Calculated properties

With B2GP-PLYP-D3(BJ)//ωB97X-D3(BJ), we obtain for the dissociation of PHCl2 into PHCl and Cl in the gas phase (remark: not checked against measurements) a bond dissociation energy at 0 K of 3.23 eV. With B2GP-PLYP-D3(BJ)//ωB97X-D3(BJ), we obtain for the gas-phase dissociation Cr(acac)2 → Cr(acac) + acac (acac: acetylacetonato) (remark: not checked against measurements) a bond dissociation energy at 0 K of 5.52 eV. With r²SCAN-D4//ωB97X-D3(BJ), we obtain for the dissociation of MoOCl3 into MoOCl2 and Cl in the gas phase (remark: not checked against measurements) a bond dissociation energy at 0 K of 3.57 eV. Calculations on the gas-phase dissociation MoH2F → MoH2 + F with ωB97M-V//ωB97X-D3(BJ) (remark: not checked against measurements) yield a bond dissociation energy at 0 K of 5.24 eV. With B2GP-PLYP-D3(BJ)//ωB97X-D3(BJ), we obtain for the gas-phase dissociation SiHMe2Cl → SiMe2Cl + H (remark: not checked against measurements) a bond dissociation energy at 0 K of 3.88 eV. With ωB97M-V//ωB97X-D3(BJ), we obtain for the gas-phase dissociation SiMe2(OSiMe3) → SiMe(OSiMe3) + CH3 (remark: not checked against measurements) a bond dissociation energy at 0 K of 2.19 eV. Calculations on the dissociation of ClNO into NO and Cl in the gas phase with CCSD(T)//ωB97X-D3(BJ) (remark: not checked against measurements) yield a bond dissociation energy at 0 K of 1.53 eV. With PBE0-D3(BJ)//ωB97X-D3(BJ), we obtain for the dissociation of C2H into C2 and H in the gas phase (parent molecule: ethynyl radical) (remark: not checked against measurements) a bond dissociation energy at 0 K of 4.95 eV. With r²SCAN-D4//ωB97X-D3(BJ), we obtain for the gas-phase dissociation SnCl2(OEt) → SnCl2 + OEt (remark: not checked against measurements; a structure keeps a stray imaginary mode) a bond dissociation energy at 0 K of 1.33 eV. With ωB97M-V//ωB97X-D3(BJ), we obtain for the gas-phase dissociation Ru(allyl)Cl(CO)3 → RuCl(CO)3 + allyl (remark: not checked against measurements) a bond dissociation energy at 0 K of 2.56 eV. Calculations on the dissociation of SnOF2 into SnF2 and O in the gas phase with PBE0-D3(BJ)//ωB97X-D3(BJ) (remark: not checked against measurements) yield a bond dissociation energy at 0 K of 1.82 eV. With CCSD(T)//ωB97X-D3(BJ), we obtain for the gas-phase dissociation PtOCl → PtCl + O (remark: not checked against measurements; some of this molecule's thresholds have a large triples correction; a ground state's spin is unsure) a bond dissociation energy at 0 K of 4.08 eV. With CCSD(T)//ωB97X-D3(BJ), we obtain for the gas-phase dissociation SiF3(OEt) → SiF2(OEt) + F (remark: not checked against measurements) a bond dissociation energy at 0 K of 7.11 eV. Calculations on the gas-phase dissociation TeMe(CF3) → Te(CF3) + CH3 with ωB97M-V//ωB97X-D3(BJ) (remark: not checked against measurements) yield a bond dissociation energy at 0 K of 2.33 eV. With PBE0-D3(BJ)//ωB97X-D3(BJ), we obtain for the dissociation of MoOBr3 into MoBr3 and O in the gas phase (remark: not checked against measurements) a bond dissociation energy at 0 K of 5.88 eV. Calculations on the dissociation of ZnCl(OCH2CF3) into Zn(OCH2CF3) and Cl in the gas phase with r²SCAN-D4//ωB97X-D3(BJ) (remark: not checked against measurements) yield a bond dissociation energy at 0 K of 4.41 eV. Calculations on the gas-phase dissociation SiCl(NCO) → SiCl + NCO with PBE0-D3(BJ)//ωB97X-D3(BJ) (remark: not checked against measurements) yield a bond dissociation energy at 0 K of 4.67 eV. Calculations on the dissociation of Ti(O)H2 into TiH2 and O in the gas phase with PBE0-D3(BJ)//ωB97X-D3(BJ) (remark: not checked against measurements) yield a bond dissociation energy at 0 K of 6.71 eV. With CCSD(T)//ωB97X-D3(BJ), we obtain for the dissociation of TaF2Cl2 into TaF2Cl and Cl in the gas phase (remark: not checked against measurements) a bond dissociation energy at 0 K of 4.10 eV. Calculations on the dissociation of CF3NO into CF2NO and F in the gas phase (parent molecule: trifluoronitrosomethane) with ωB97M-V//ωB97X-D3(BJ) (remark: not checked against measurements) yield a bond dissociation energy at 0 K of 4.29 eV. With ωB97M-V//ωB97X-D3(BJ), we obtain for the gas-phase dissociation Ga(MeCp) → Ga + MeCp (remark: not checked against measurements) a bond dissociation energy at 0 K of 3.49 eV. With PBE0-D3(BJ)//ωB97X-D3(BJ), we obtain for the gas-phase dissociation TeMeBr → TeBr + CH3 (remark: not checked against measurements) a bond dissociation energy at 0 K of 2.17 eV. Calculations on the gas-phase dissociation AlF2(NH2) → AlF2 + NH2 with ωB97M-V//ωB97X-D3(BJ) (remark: not checked against measurements) yield a bond dissociation energy at 0 K of 4.67 eV. Calculations on the dissociation of AlOCl into AlCl and O in the gas phase with B2GP-PLYP-D3(BJ)//ωB97X-D3(BJ) (remark: not checked against measurements) yield a bond dissociation energy at 0 K of 4.37 eV. Calculations on the gas-phase dissociation Ru(CO)3(NMe3) → Ru(CO)2(NMe3) + CO with r²SCAN-D4//ωB97X-D3(BJ) (remark: not checked against measurements) yield a bond dissociation energy at 0 K of 1.92 eV. With r²SCAN-D4//ωB97X-D3(BJ), we obtain for the gas-phase dissociation GeCl2(NMe2)2 → GeCl(NMe2)2 + Cl (remark: not checked against measurements) a bond dissociation energy at 0 K of 3.91 eV. With PBE0-D3(BJ)//ωB97X-D3(BJ), we obtain for the gas-phase dissociation HfCl2(NEtMe) → HfCl(NEtMe) + Cl (remark: not checked against measurements; the spin-orbit correction may lower a closed shell slightly too much) a bond dissociation energy at 0 K of 5.25 eV. Calculations on the gas-phase dissociation Me2NNH2 → CH3N(CH2)NH2 + H (parent molecule: 1,1-dimethylhydrazine) with ωB97M-V//ωB97X-D3(BJ) (remark: not checked against measurements) yield a bond dissociation energy at 0 K of 3.90 eV. Calculations on the dissociation of BCl2(AsH3) into BCl(AsH3) and Cl in the gas phase with ωB97M-V//ωB97X-D3(BJ) (remark: not checked against measurements; a ligand is only loosely held, with no true bond) yield a bond dissociation energy at 0 K of 3.73 eV. With B2GP-PLYP-D3(BJ)//ωB97X-D3(BJ), we obtain for the dissociation of P(O)H into PH and O in the gas phase (remark: not checked against measurements) a bond dissociation energy at 0 K of 5.73 eV. With CCSD(T)//ωB97X-D3(BJ), we obtain for bond breaking in a free SnCl molecule to give neutral Sn and Cl atoms (remark: not checked against measurements; an atom's spin-orbit lowering may be too small) a bond dissociation energy at 0 K of 3.80 eV. Calculations on the gas-phase dissociation AlMe2(hfac) → AlMe(hfac) + CH3 (hfac: hexafluoroacetylacetonato) with PBE0-D3(BJ)//ωB97X-D3(BJ) (remark: not checked against measurements) yield a bond dissociation energy at 0 K of 2.51 eV.